DFT results

With rev-vdW-DF2, we obtain for W(CO)<sub>6</sub> on p(2×2)-O/Ru(0001), 0.25 ML O in hcp hollows (intact molecule, surface coverage 0.99 nm^-2) (remark: not checked against measurements; at best metastable, as a reacted form is lower in r2SCAN+rVV10) an adsorption energy, negative when adsorption is favourable of -2.49 eV.

With DFT-PBEsol, we obtain for the band of the umbrella of CH3 bonded to N (2 modes per cell) at the reacting site after the step O-H* + O-Hf(C5H5)(NMe2)2* → (O)2Hf(C5H5)(NMe2)* + HNMe2 (earlier: HfCp(NMe2)3 binds at O-H and loses NMe2 as HNMe2) on amorphous SiO<sub>2</sub> with 4.1 OH/nm² (in-plane cell area of 1.5 nm²) (remark: such values missed their lab check in r2SCAN+rVV10; one small patch, and a learned potential made the glass; the product may have lower forms) an intensity-weighted band centre (harmonic) of 1385 cm⁻¹.

Calculations on off-center O on Si's site in Zr2Si in I4/mcm with RPBE + defect scattering theory (remark: not checked against measurements) yield an isotropic average of the dilute-limit defect resistivity per at.% of 32.1 μΩ cm per at.%.

With r²SCAN with semicore states, we obtain for an O atom (bonded to 1 In, 1 Ga and 1 Zn at 1.82 to 2.14 Å) in amorphous InGaZnO4 of low density (5.24 g/cm³) (defect-free, quenched sample 6) (remark: such values missed their lab check; a learned potential made the glass) a C_Q (e²qQ/h) of ¹⁷O of 5.28 MHz.

With transition-state theory on HSE06-D3(BJ)//r²SCAN+rVV10, we obtain for tetrakis(dimethylamido)hafnium adsorbed on a full inhibitor layer of acetylacetone (enol) (bound by Hacac + OH* → C5H7O2* + H2O; 3.3 per nm²), less one molecule per cell, on amorphous HfO2 with 6.7 OH per nm² (1.19 nm² cell) (remark: not checked against measurements; one patch of a glass that a learned potential made; with estimated vibrations) an activation energy for molecular desorption from the Arrhenius equation at 250 °C of 0.71 eV, a log10 of the rate coefficient for molecular desorption in s⁻¹ at 150 °C of 10.7 and a log10 of the rate coefficient for molecular desorption in s⁻¹ at 250 °C of 12.3.

Calculations on the etch step *Ir + *OH + HCl(g) → *Ir-Cl + H2O(g) (HCl turning OH into H2O; once the site has reacted with 1 HCl) on Ir(111), with a quarter layer of O in fcc hollows (2×2) (1.02 nm² cell) with r²SCAN+rVV10 (remark: not checked against measurements; a better way to the gas may need less; no saddle was found) yield a max_(i<j) (E<sub>j</sub> − E<sub>i</sub>) along the reaction path, including desorption of 1.12 eV.

With r²SCAN on HSE06 geometries, we obtain for the H-Zn pair (H<sub>i</sub>–Zn<sub>Si</sub>) in silicon-I (charge 0, spin 1/2, about C1 symmetry, nucleus: H with 1 Si at 1.48 Å and 1 Zn at 1.75 Å, part of the defect, 3.23 Å from the atom with the most spin) (remark: probably depends on the cell's size) an A<sub>iso</sub>(¹H) of -0.29 MHz, an electron–nuclear dipolar coupling A<sub>dip</sub> of ¹H (A∥ = A<sub>iso</sub> + 2A_dip) of -0.89 MHz and an atomic spin population (Voronoi partitioning) of 0.009 electrons.

With HSE06 on r²SCAN+rVV10 geometries, we obtain for wurtzite Ga<sub>0.75</sub>Sc<sub>0.25</sub>N with oxygen substituted on 6.25% of anion sites and a compensating cation-vacancy concentration of 2.08% of cation sites (fully relaxed Ga<sub>35</sub>Sc<sub>12</sub>N<sub>45</sub>O<sub>3</sub> supercell, one special quasi-random structure) (remark: this method missed its lab check) a theoretical bandgap energy (counting any defect levels) of 3.03 eV.